Formula, Space group, Theory, ΔH_f [eV/atom]
Pd₂Te₃, R3̄c, r²SCAN+rVV10, -0.30
Ba₂CePuO₆, P2₁/c, r²SCAN+U, -3.43
RbBePaSe4, P21/m, r²SCAN+rVV10, -1.38
NaIBr₄, C2/c, r²SCAN+rVV10, -0.61